Computed values

Within HSE06, the (100) surface plane of scandium aluminate perovskite in Pnma, orthorhombic (thickness t = 10.4 Å) is found to have a conduction band minimum below the vacuum level of 2.60 eV.

The (010) surface plane of monoclinic Sc₂InN₃ in C2/c, monoclinic (thickness t = 14.4 Å) was studied in PBEsol, where its conduction band minimum below the vacuum level equals 3.77 eV.

Within PBEsol, the (010) surface of α-OsP4 in P21/c (9.3 Å film) is found to have a conduction band minimum below the vacuum level of 5.11 eV.

Within vdW-DF-C09, a two-dimensional (2D) nanosheet of tetragonal PH₄I in P4/nmm, tetragonal (1L nanosheet) is found to have a conduction band minimum below the vacuum level of 2.39 eV.

The (100) surface plane of monoclinic SrTeF₆ in C2/m, monoclinic (thickness t = 8.9 Å) was studied in HSE06, where its conduction band minimum below the vacuum level equals 1.94 eV.

The (110) surface plane of orthorhombic Ag₂SnTiS₄ in Pmn2₁, orthorhombic (thickness t = 10.5 Å) was studied in MVS, where its conduction band minimum below the vacuum level equals 4.14 eV.

The (10-10) surface of LiF2H in R-3m (4.3 Å film) was studied in r2SCAN, where its conduction band minimum below the vacuum level equals 1.52 eV.

A (010)-oriented film of Li₂TlCl₃ (slab thickness of about 8 Å, indexed in the ordered cell, Tl atoms nearest the surface replaced with Cs) was studied in HISS+SOC, where its conduction band minimum below the vacuum level equals 1.45 eV.

Within r2SCAN+D3(BJ)-ATM, the (010) surface plane of monoclinic Ga₄BNP₄ in Cm, monoclinic (thickness t = 5.4 Å) is found to have a conduction band minimum below the vacuum level of 4.92 eV.

Within optB86b-vdW, the (110) surface of InAlAsSb in Pmn21 (7.5 Å film) is found to have a conduction band minimum below the vacuum level of 3.95 eV.

The (110) surface plane of tetragonal RbScO₂ in I4̄2d, tetragonal (thickness t = 10.5 Å) was studied in r2SCAN+D3(BJ), where its conduction band minimum below the vacuum level equals 1.23 eV.

Within PBEsol, a two-dimensional (2D) nanosheet of CaTlTeI (remark: doubtful) is found to have a conduction band minimum below the vacuum level of 3.54 eV.